Calculations on BaLaAlTiO6 [F-43m] with HSE06 yield a calculated minimum direct band gap of 4.52 eV, a calculated band gap including spin-orbit coupling of 4.50 eV, a ρ of 6.34 g/cm³ and a decomposition energy ΔE_d (compound minus competing phases) of 54 meV per atom. With r2SCAN, we obtain for Ga6As4O15 [P-1] a mean atomic volume of 14.2 A^3/atom. Calculations on MgB2Se4 [I-4] with r2SCAN+rVV10 yield a formation energy of -0.51 eV/atom. With HSE06, we obtain for Pt3B2S6 [P6/m] a calculated band gap of 1.26 eV. With r2SCAN, we obtain for CoNi2Ga2Ge [Amm2] (spin-orbit: if heavy) a 300 K resistivity of 8-nm-wide square nanowires from r2SCAN, corrected for spin-orbit interaction where applicable of 5.1 μΩ-cm. With r2SCAN, we obtain for Hf6Sn2O [Fm-3m] a ρ of 12.62 g/cm³, a decomposition energy ΔE_d (compound minus competing phases) of 170 meV per atom, a crystal binding energy relative to isolated atoms of 6.02 eV/atom and a DOS at the Fermi level of 1.04 per eV per atom. With B3LYP, we obtain for Ti9Sn4O26 [C2/m] a formation energy of -2.77 eV/atom. Calculations on PbMgS2 [R-3m] with r2SCAN yield a mean atomic volume of 22.0 A^3/atom.